Computed values

| Formula | Symmetry | Case | Theory | Remark | Result |
|---|---|---|---|---|---|
| amorphous multicomponent oxide with In, Ga and Zn cations in a mole ratio of 1:1:4 | - | Zn atom (neighbours O at 1.88, 1.92, 1.97 and 2.10 Å; nearest metal Zn at 2.70 Å; 6.42 Å from the defect) at an O vacancy holding one H (charge 0; as H on metal; the missing O was bonded to 1 In and 2 Zn; nearest metals Zn at 1.6 Å, In at 2.1 Å, In at 2.5 Å, Ga at 3.0 Å and Zn at 3.0 Å) | LAK on r²SCAN geometries | a learned potential made the glass; this form is never the stable one in HSE06 | s-channel spin population in the atom's projector augmented-wave sphere 0.001 electrons; p spin population ρ_p inside the atom's PAW sphere 0.002 electrons; d-projected spin population within the atomic PAW sphere 0.002 electrons |
| the gas-phase protolysis Ti(N(CH3)2)3Cp + HI → Ti(N(CH3)2)3I + CpH | - | - | ωB97X-D3(BJ) | - | ΔS of reaction at 1 bar and 298 K 34.1 J/(mol K); reaction zero-point energy change ΔE_ZPE 9.2 kJ/mol |
| Ni-Al compound Ni₂Al₃ | P3̄m1, No. 164 | lanthanum diffusing by the vacancy mechanism, at an Al lattice site with a paired Al vacancy, rich limits bounded by the pure elements or by spontaneously forming vacancies, no competing compounds included | DFT (r2SCAN) | this method missed its lab check; diffusion in real samples may be far faster | Q with thermal equilibrium vacancies (Ni-rich limit) 1.93 eV; Q with thermal equilibrium vacancies (Al-rich limit) 2.99 eV |
| surface reaction CH₂C(C)CH_ads → CH₂CC_ads + CH_ads at the Al/Ru-terminated (110) surface of RuAl | - | - | r²SCAN+rVV10//rev-vdW-DF2 | the same calculation in rev-vdW-DF2 missed its lab check; the slab's lower magnetic state isn't used | activation barrier relative to the adsorbed reactant 0.44 eV |
| Mo-site Ag in amorphous Mo₂C | - | average over sites | RPBE on r²SCAN geometries | not checked against measurements; a learned potential made the glass; sites were chosen for an easy hop of the host's atom | vacancy binding energy, E_b, with a neighbouring Mo vacancy (positive if attractive) 0.42 eV |
| diamond cubic Si | Fd-3m | Se on Si's site next to Zn on Si's site, charge +1, spin 1/2, about Cs symmetry, nucleus: Se with 3 Si at 2.44 to 2.45 Å and 1 Zn at 2.62 Å, part of the defect, 3.99 Å from the atom with the most spin | DD-PBE0 on HSE06 geometries | probably depends on the cell's size | net unpaired spin inside the atomic Voronoi polyhedron 0.005 electrons |
| the reaction AlCl3* → AlCl2* + Cl* on Al/Ni-terminated NiAl(110) precovered with 1.2 iPr-dad per nm² | - | 1.64 nm² cell, iPr-dad: 1,4-diisopropyl-1,4-diazabutadiene | rev-vdW-DF2 | - | Al-Cl bond length in the transition state (breaking bond) 3.14 Å; magnitude of the TS imaginary frequency with the slab atoms held fixed 62 cm-1; q_ads(TS), net Bader charge -0.55 e; ZPE correction to the forward barrier -0.02 eV |
| bixbyite In2O3 | Ia-3 | Re on In's site, on the In site with 6 O neighbours at a mean 2.19 Å, net spin 0 μB at charge +4 and 1 μB at charge +3 | DD-r²SCAN | such barriers missed their lab check, and real ones can be far lower | classical e⁻ capture barrier (CCD curve crossing, q_initial = +4) 0.86 eV; electron capture barrier from Marcus theory (initial charge state +4) 0.86 eV |
| reaction Ti(CH₃)Cl₂* → TiCl₂* + CH₃* on Si/Ti-terminated C54-TiSi₂(131) (axes a < b < c) | - | - | r²SCAN+rVV10//rev-vdW-DF2 | this method puts whole depositions too far uphill | reaction energy at infinite separation of the adsorbed species -0.14 eV |
| gas-phase reaction Ga(C₂H₅)₂F + HF → Ga(C₂H₅)F₂ + C₂H₆ | - | - | ωB97X-D3(BJ) | - | distance between the Ga and C atoms of the reacting bond in the first reactant 1.96 Å; Mayer bond order of the reacting Ga-C bond in the first reactant 1.03; Ga partial charge in the first reactant (Hirshfeld scheme) 0.57 e; H–F interatomic distance for the bond undergoing reaction in the second reactant 0.93 Å; Mayer bond order of the reacting H-F bond in the second reactant 0.97 |
| reaction Ni(dmap)2* → Ni(CH3N(CH3)CH2C(CH3)O)(dmap)* + H* on Ni(111) | - | dmap: 1-dimethylamino-2-propoxide | harmonic transition-state theory on optB88-vdW//rev-vdW-DF2 | the same calculation in rev-vdW-DF2 missed its lab check on barriers | log10 of the rate constant of the forward reaction in s⁻¹ at 200 °C 6.6; log10 of the rate constant of the forward reaction in s⁻¹ at 300 °C 8.0; log10 of the rate constant of the forward reaction in s⁻¹ at 400 °C 9.0; common logarithm of the rate constant of the back reaction in s⁻¹ per site, at 300 °C and unit coverages 5.0; base-10 logarithm of the reactive sticking coefficient at 300 °C 0.0 |
| O vacancy with added N near the amorphous ZrO₂/amorphous Al₂O₃ interface | - | a-Al₂O₃ side of interface 1, d = 0.1 Å | hybrid DFT (HSE06) | one site in one model | total spin magnetic moment (q = +1) 0.00 μB; nearest-neighbor distance of the N atom, to O, charge state +1 1.484 Å; IAO atomic charge of N for the defect in charge state +1 -0.65 e |
| interstitial O near the HfSiO₄/Si(001) interface | - | 0.7 Å into the Si from interface 2, the lower (001) face of Si against HfSiO4, bonded to 2 Si at charge 0 | DFT (r2SCAN) | one site in one model; shallow levels aren't counted | defect charge stable across the Si bandgap 0.00 e |
| one Ag adatom on the Cu(100) surface biaxially compressed by 1.5% | - | - | r²SCAN+rVV10 | this method missed its lab check on metal adatoms | E_ads (vs. isolated atom, negative = bound) -2.841 eV |
| hexagonal La2O3 | P-3m1 | Zr on La's site next to interstitial H, in its lowest form at each charge | DD-r²SCAN | not checked against measurements | trace of the relaxation volume tensor for q = +2, E_F at the VBM 2.4 Å³; V_rel (q = +2, E_F = CBM) 3.4 Å³; dΔE_f/dε for (001) in-plane biaxial strain (positive in tension), q = +2, ε_F = 0 at the VBM 97 meV/%; strain sensitivity of the defect formation energy under [100] uniaxial tensile stress, signed minimum over orientations (q = +2, Fermi level at VBM) -17 meV/%; max. dE_f/dε over orientations (uniaxial stress ∥ [100], tensile ε > 0, q = +2, E_F = E_VBM) 37 meV/% |
| a-In-Zn-O (cation ratio In:Zn = 1:5) | - | O atom (neighbours Zn at 1.89 Å (which has 3 O), Zn at 1.95 Å (4 O), Zn at 1.98 Å (4 O), Zn at 2.03 Å (4 O); 3.03 Å from the defect) at an O vacancy with one H 2.6 Å away (charge +1; as H on metal; the missing O was bonded to 1 In and 3 Zn; the metals nearest to the vacant site are Zn at 2.4 Å, Zn at 2.6 Å, Zn at 2.7 Å, In at 2.9 Å and Zn at 3.1 Å) | r²SCAN ΔSCF | not checked against measurements; a learned potential made the glass; includes a lasting rearrangement of the glass; without the cell's charged background, about 0.2 eV higher per unit of positive charge | E_B(O 1s) − ⟨E_B(O 1s, defect-free film)⟩ 0.55 eV |
| pristine GaAs(110) | - | Zr atom (bonded to 3 N and 5 C, and to As of the surface) of intact adsorbed ZrCp(NMe2)3, surface coverage 0.74 nm⁻² | HSE06 ΔSCF on r²SCAN+rVV10 geometries | not checked against measurements; less sure for a transition metal in a compound | Zr 3d5/2 core-level binding-energy shift relative to Zr bonded to 3 N and 5 C in gaseous ZrCp(NMe2)3 0.37 eV |
| cyclic surface species cyclo[CCH₂CHCHCH] on the mixed hafnium/nitrogen-terminated HfN(100) face | - | - | rev-vdW-DF2 | - | minimum adsorbate–surface C–Hf distance 2.27 Å; length of the longest C-C bond within the adsorbed species 1.55 Å |
| molecular O₂ interstitial defect in amorphous InGaO (In/Ga = 3/1) | - | averaged over sites lining the voids | DD-PBE0 | a learned potential made the glass; not checked against measurements, and a related check on crystals missed | (0/-2) CTL below the CBM 0.72 eV; (0/-1) CTL below the CBM 0.91 eV; (-1/-2) CTL below the CBM 0.55 eV |
| zirconium silicide (ZrSi₂) | Cmcm, No. 63 | In_Zr center | DFT (r2SCAN) | not checked against measurements | dissolution energy of In with elemental bulk In and Zr as reference states 5.20 eV |
| rearranged form of amorphous SiO2 with free OH, then modified (added HF: 5.5 per nm²) | - | recoil ejection of OSiF2(OH) from the surface, kick along the outward normal to the group OSiF2(OH) as a whole, which has 1 O-Si bond to the surface and whose O lies 2.54 Å below the highest atom, 1.45 nm² cell at 0 K | DFT (r2SCAN) | not checked against measurements; a learned potential made the glass | unrelaxed removal energy of neutral OSiF₂(OH) (all atoms fixed) 7.58 eV |
| dissociation of adsorbed CH₃CH₂I into adsorbed C₂H₅ and I on Pt(111) | - | - | harmonic transition-state theory on rev-vdW-DF2 | this method missed its lab check on barriers; further bonds break past the saddle | log10 of the rate constant of the forward reaction in s⁻¹ at 200 °C 11.0; log10 of the rate constant of the forward reaction in s⁻¹ at 300 °C 11.2; log10 of the rate constant of the forward reaction in s⁻¹ at 400 °C 11.4; common logarithm of the rate constant of the back reaction in s⁻¹ per site, at 300 °C and unit coverages 1.1; base-10 logarithm of the reactive sticking coefficient at 300 °C 0.0 |
| the gas-phase reaction Ru(dmpd)2 + Si(OH)(NH2)3 → Ru(OSi(NH2)3)(dmpd) + Hdmpd | - | second reactant: a molecular model of a silanol on nitride; surface modeled: silicon nitride; Hdmpd: 2,4-dimethyl-1,3-pentadiene, dmpd: 2,4-dimethylpentadienyl | ωB97M-V//ωB97X-D3(BJ) | not checked against measurements; the new group bends back onto the metal, which a surface may not allow | H(products) − H(reactants) at 298 K 85.1 kJ/mol; Gibbs free energy change for the reaction at 100 °C and 1 bar 68.2 kJ/mol; Gibbs free energy change for the reaction at 200 °C and 1 bar 65.2 kJ/mol; Gibbs free energy change for the reaction at 300 °C and 1 bar 62.5 kJ/mol; Gibbs free energy change for the reaction at 400 °C and 1 bar 60.2 kJ/mol |
| one Pt atom on free-standing pristine monolayer 1H-WSe₂, at 6% biaxial tension | - | at the top of the penetration barrier | r²SCAN+rVV10 | - | deformation energy of the sheet 4.26 eV |